First-principles data

K4MnO4 (space group P-1) / r²SCAN / bulk modulus 41 GPa
BiNi2Sr5 (space group I4/mcm) / the Boltzmann equation for a metal (on r2SCAN's electron-phonon coupling, with PBEsol's spin-orbit correction) / electron MFP at room temperature (r²SCAN, incl. SOC correction if any) 2.7 nm / phonon contribution to the electrical resistivity at room temperature at the r2SCAN level, with any spin-orbit coupling (SOC) correction included 181.14 μΩ·cm / r2SCAN resistivity of a square wire of width 8 nm at room temperature, including any spin-orbit correction 192.3 μΩ·cm / Drude transport lifetime τtr at room temperature 9.9 fs / resistivity along the most resistive direction divided by that along the least resistive (r²SCAN, any spin-orbit correction included) 1.87 / r2SCAN electron-phonon resistivity at room temperature in the lowest-resistivity direction, including any SOC correction 153.02 μΩ·cm